YCuMoWO8 (P1) | GW (G₀W₀@r2SCAN) | median ħω of optical transitions 6.412 eV
Ba2GePbS8Sr2 (Pm) | HSE06 | median ħω of optical transitions 7.075 eV
ordered ScTa0.5Nb0.5O4 (P2) | HSE06 | median ħω of optical transitions 9.027 eV
BrInO4Sb2 (P4/mmm) | HSE06 | median ħω of optical transitions 6.573 eV
pyrochlore lutetium pyrogermanate (Fd-3m) | PBEsol | median ħω of optical transitions 9.274 eV
Cs2LiSb (Cmcm) | revTPSS | median ħω of optical transitions 2.817 eV
Cu2CdGeS2Te2 (P1) | HSE06 | median ħω of optical transitions 4.582 eV
ordered PbSe0.375Te0.125S0.5 (Pm) | r²SCAN | median ħω of optical transitions 2.963 eV | Pb8Se3Te5–Pb8Se3S5 mixing energy (P2/m endmembers as reference) 14.99 meV/atom